First-principles data

According to r²SCAN, V2GaC (R-3m) has a magnetization M of 0.00 μ_B/atom.

At the r²SCAN level, AlTiSc2 (P4/mmm, No. 123) shows a magnetization M of 0.63 μ_B/atom.

At the r²SCAN level, CoMg3La4 (P4/mmm, No. 123) shows a magnetization M of 0.16 μ_B/atom.

According to r2SCAN+rVV10, EuBa2I6 (P-62m, No. 189) has a magnetization M of 0.78 μ_B/atom.

At the r2SCAN+U level, Sr2Co2O5 (Cm) shows a magnetization M of 0.00 μ_B/atom.

According to r²SCAN, Nb2FeIn (P4/mmm) has a magnetization M of 0.00 μ_B/atom.

At the r²SCAN level, NiFeTi2 (P4/mmm, No. 123) shows a magnetization M of 0.11 μ_B/atom.

At the r2SCAN+U+rVV10 level, Rb3Ti2Br9 (Cmc21) shows a magnetization M of 0.14 μ_B/atom.

According to r2SCAN+U+rVV10, MnOHBr (C2/m, No. 12) has a magnetization M of 0.00 μ_B/atom.

According to r²SCAN, Co12Fe5La2 (R-3m, No. 166) has a magnetization M of 1.73 μ_B/atom.

At the r²SCAN level, Ce3Cd2As6 (P-1) shows a magnetization M of 0.27 μ_B/atom.

According to r²SCAN, Fe17Y2C3 (R-3m, No. 166) has a magnetization M of 1.91 μ_B/atom.